{"formula": "Pb3Sn3S2Se4", "sg": "C2", "xc": "SOGGA", "remark": "doubtful: the cell and its end members may not have kept one structure", "energy of mixing from Pb3SSe2 and Sn3SSe2 in the Immm structure [meV/atom]": 1.357}
{"formula": "Sn5PbS2Se4", "sg": "C2/m", "xc": "hybrid DFT (HSE06)", "remark": "doubtful: it includes the strain energy of another functional's geometry", "energy of mixing from Pb3SSe2 and Sn3SSe2 in the Immm structure [meV/atom]": 5.064}